DFT results

Formula  Space group  Functional  Remark  Heat of formation [eV atom⁻¹]
WMoS4  R3m  PBE+D3(BJ)  -  -0.98
Cu3Au-type AuAg3  -  PBEsol  -  -0.04
InGa3N4  R3m  LDA  doubtful: it includes the strain energy of another functional's geometry  -0.58
GeSi5N8  Pm  PBEsol  doubtful: it includes the strain energy of another functional's geometry  -0.99